DFT results

Crystal  Symmetry  System  Method  Remark  Activation energy of diffusion at a fixed vacancy concentration [eV]
NbB2  P6/mmm  Fe migration by the vacancy mechanism, on Nb's site, paired with a vacancy of Nb  r2SCAN  this method missed its lab check; the ideal crystal is unstable in this method; an upper bound  4.88
cubic AlOs  Pm-3m  La diffusion via vacancies, on Al's site, paired with a vacancy of Al  r2SCAN  this method missed its lab check; an upper bound  3.64
cubic AlRu  Pm-3m  Ir diffusion via vacancies, on Ru's site, paired with a vacancy of Ru  r2SCAN  this method missed its lab check  2.48
Ru2Al3  I4/mmm  Mn migration by the vacancy mechanism, on Ru's site, paired with a vacancy of Ru  optB86b-vdW on r2SCAN geometries  the same calculation in r2SCAN missed its lab check; an upper bound  3.06